formula  case  theory  remark  result
adsorbate-free Si(001)-(2x1)  band of the symmetric N-H stretch of NH2 bonded to Si (one mode per cell) at the reacting site after the step NH3(g) → NH2* + H* (at the two atoms of one dimer (bare Si and bare Si)), cell covering 2.4 square nanometres  rev-vdW-DF2  the product may have lower forms  mean length of the stretching bonds 1.020 Å
OH-terminated α-cristobalite SiO2(101) with 4.9 single Si-OH groups per nm²  band of the O-H stretch of OH bonded to Hf and Si (one mode per cell) at the reacting site after the step O-HfCl3* + NH3 → O-HfCl2(NH2)* + HCl (earlier: HfCl4 binds at O-H and loses Cl as HCl), cell covering 1.6 square nanometres  r2SCAN+rVV10  the product may have lower forms  mean length of the stretching bonds 0.971 Å; Cartesian force constant between the bond's two atoms (along the bond) 45.6 eV/Å²
β-Si3N4(0001) covered with NH2 (6.0 nm⁻²) and NH (6.0 nm⁻²)  band of the N-H stretch of weakly hydrogen-bonded NH bonded to two Si (2 modes per cell) at the reacting site before the step N-H* + MoCl5 → N-MoCl4* + HCl, cell covering 1.5 square nanometres  rev-vdW-DF2  -  mean length of the stretching bonds 1.032 Å
hydroxylated monoclinic HfO2(-111), with 2.3 terminal OH and 2.3 bridging OH per nm²  band of the O-H stretch of weakly hydrogen-bonded OH bonded to Hf (the lower in wavenumber of 2 such; one mode per cell) at the reacting site after the step O-H* + HfI4 → O-HfI3* + HI, 1.3 nm² cell  rev-vdW-DF2  the product may have lower forms  mean length of the stretching bonds 0.979 Å
hydroxylated alpha-Al2O3 (0001) carrying 15.3 × 10¹⁴ bridging OH/cm²  band of the O-H stretch of weakly hydrogen-bonded OH bonded to two Al and Hf (2 modes per cell) at the reacting site after the step O-H* + O-HfCl3* → (O)2HfCl2* + HCl (earlier: HfCl4 binds at O-H and loses Cl as HCl), cell covering 1.4 square nanometres  DFT-PBEsol  the product may have lower forms  mean length of the stretching bonds 0.983 Å